Calculated properties

compound, space group, functional, result, measured
tetragonal CuZnNiF6, "P42nm, no. 102", r²SCAN+U shifted to the HSE06 gap, long-wavelength refractive index 1.52; high-frequency dielectric constant 2.32; refractive index n (λ = 589 nm) 1.53; long-wavelength Δn 0.003; birefringence (λ = 589 nm) 0.002; reciprocal dispersive power 67, -
Os2OF8, C2/m, r²SCAN+rVV10 shifted to the HSE06 gap, long-wavelength refractive index 1.97; high-frequency dielectric constant 3.89; refractive index n (λ = 589 nm) 2.13; long-wavelength Δn 0.707; birefringence (λ = 589 nm) 0.990; direct absorption onset at α = 1 μm⁻¹ 3.31 eV, -
orthorhombic Ba3WN4, "Pmn21, no. 31", r²SCAN shifted to the HSE06 gap, long-wavelength refractive index 2.29; high-frequency dielectric constant 5.24; refractive index n (λ = 589 nm) 2.42; long-wavelength Δn 0.035; birefringence (λ = 589 nm) 0.048; direct absorption onset at α = 1 μm⁻¹ 3.12 eV, -
orthorhombic BaLa2Ti3O10, "Cmcm, no. 63", r²SCAN shifted to the HSE06 gap, long-wavelength refractive index 2.16; high-frequency dielectric constant 4.65; refractive index n (λ = 589 nm) 2.22; long-wavelength Δn 0.029; birefringence (λ = 589 nm) 0.025; reciprocal dispersive power 26, -
monoclinic RbAs2Cl8, "C2/m, no. 12", r²SCAN+rVV10 shifted to the HSE06 gap, long-wavelength refractive index 2.36; high-frequency dielectric constant 5.55; long-wavelength Δn 1.440; birefringence (λ = 589 nm) 1.846; direct absorption onset at α = 1 μm⁻¹ 1.15 eV; computed absorption threshold measured from the band-gap energy 0.04 eV, -
RbHSO4, Pc, r²SCAN shifted to the HSE06 gap, long-wavelength refractive index 1.51; high-frequency dielectric constant 2.29; refractive index n (λ = 589 nm) 1.52; long-wavelength Δn 0.022; birefringence (λ = 589 nm) 0.023; reciprocal dispersive power 87, RbHSO4 (orthorhombic): refractive index = 1.473 (at 589 nm)
monoclinic Rb2Ag2MgBr6, "C2/m, no. 12", r²SCAN+rVV10 shifted to the HSE06 gap, long-wavelength refractive index 1.84; high-frequency dielectric constant 3.38; refractive index n (λ = 589 nm) 1.89; long-wavelength Δn 0.087; birefringence (λ = 589 nm) 0.098; reciprocal dispersive power 23, -
CuZn(OH)3Cl, P21/m, r²SCAN+rVV10 shifted to the HSE06 gap, long-wavelength refractive index 1.71; high-frequency dielectric constant 2.94; refractive index n (λ = 589 nm) 1.74; long-wavelength Δn 0.040; birefringence (λ = 589 nm) 0.046; reciprocal dispersive power 43, -
orthorhombic CaZnOS, "Pca21, no. 29", r²SCAN shifted to the HSE06 gap, long-wavelength refractive index 2.03; high-frequency dielectric constant 4.14; refractive index n (λ = 589 nm) 2.10; long-wavelength Δn 0.054; birefringence (λ = 589 nm) 0.058; reciprocal dispersive power 23, -
rhombohedral KFe(CO)3(CN)3, "R-3, no. 148", r²SCAN+rVV10 shifted to the HSE06 gap, long-wavelength refractive index 1.65; high-frequency dielectric constant 2.73; refractive index n (λ = 589 nm) 1.68; long-wavelength Δn 0.038; birefringence (λ = 589 nm) 0.042; reciprocal dispersive power 35, -
monoclinic Sr2AgBiS4, "P2/m, no. 10", r²SCAN shifted to the HSE06 gap + spin-orbit coupling, long-wavelength refractive index 2.68; high-frequency dielectric constant 7.20; refractive index n (λ = 589 nm) 3.01; long-wavelength Δn 0.192; birefringence (λ = 589 nm) 0.324; direct absorption onset at α = 1 μm⁻¹ 1.64 eV, -
orthorhombic Ba2GaTiS5, "Cmc21, no. 36", r²SCAN+rVV10 shifted to the HSE06 gap, long-wavelength refractive index 2.30; high-frequency dielectric constant 5.29; refractive index n (λ = 589 nm) 2.43; long-wavelength Δn 0.108; birefringence (λ = 589 nm) 0.195; direct absorption onset at α = 1 μm⁻¹ 2.49 eV, -
TeOF2, Pnna, r²SCAN+rVV10 shifted to the HSE06 gap, long-wavelength refractive index 1.75; high-frequency dielectric constant 3.07; refractive index n (λ = 589 nm) 1.79; long-wavelength Δn 0.089; birefringence (λ = 589 nm) 0.102; reciprocal dispersive power 28, -
rhombohedral K3Tl3MnBr8, "R-3m, no. 166", r²SCAN+U+rVV10 shifted to the HSE06 gap, long-wavelength refractive index 1.84; high-frequency dielectric constant 3.40; refractive index n (λ = 589 nm) 1.90; long-wavelength Δn 0.051; birefringence (λ = 589 nm) 0.061; reciprocal dispersive power 22, -
monoclinic Sr2SiF8, "C2/m, no. 12", r²SCAN shifted to the HSE06 gap, long-wavelength refractive index 1.42; high-frequency dielectric constant 2.01; refractive index n (λ = 589 nm) 1.42; long-wavelength Δn 0.021; birefringence (λ = 589 nm) 0.021; reciprocal dispersive power 120, -
Li2ZrI6, R-3, r²SCAN+rVV10 shifted to the HSE06 gap, long-wavelength refractive index 2.27; high-frequency dielectric constant 5.16; refractive index n (λ = 589 nm) 2.50; long-wavelength Δn 0.011; birefringence (λ = 589 nm) 0.003; direct absorption onset at α = 1 μm⁻¹ 2.67 eV, -